Computed values

At the LAK on r2SCAN geometries level, an O atom (bonded to 2 Ga and 1 Zn; 2.87 Å from the defect) at an O vacancy (charge 0; the missing O was bonded to 1 In and 2 Ga; nearest metals Ga at 1.4 Å, In at 1.7 Å, Ga at 2.9 Å, Zn at 3.3 Å and Ga at 3.4 Å) in a-In–Ga–Zn–O with cation ratio In:Ga:Zn = 1:2:1 (remark: such values missed their lab check; a learned potential made the glass) shows a ¹⁷O quadrupolar coupling constant C_Q of 3.83 MHz.